According to DFT (r2SCAN), LaIr<sub>5</sub>Si<sub>2</sub> (Immm) has a net moment of 0.00 μB per atom.
At the DFT (r2SCAN) level, ZrCoSi (Pnma) (remark: the magnetic order is undecided) shows a net moment of 0.27 μB per atom.
According to DFT (r2SCAN), HfB (Cmcm) has a net moment of 0.00 μB per atom.
At the r2SCAN+U level, Y16Mo15O44(AsO4) (P-1) shows a net moment of 0.04 μB per atom.